First-principles data

We ran PBE0-D4//rev-vdW-DF2 on solid Zr(C13H14Si)(NMe2)2 (C13H14Si has SMILES c1c[cH-]c([Si]2(c3cc[cH-]c3)CCC2)c1) (molecular crystal, space group P-1, 2 formula units per primitive cell) (remark: the same calculation in rev-vdW-DF2 missed its lab check on differences between like compounds) and found that its electronic energy change on sublimation (no vibrational terms) is 103.9 kJ mol⁻¹, its sublimation enthalpy at 298 K, estimated as the static lattice energy magnitude minus 2RT is 98.9 kJ mol⁻¹ and its D4 dispersion contribution to the static sublimation energy is 124.2 kJ mol⁻¹.